According to r²SCAN, NiK<sub>3</sub>O<sub>2</sub> (space group P4<sub>2</sub>/mnm) has a magnetic moment of 0.17 Bohr magnetons per atom.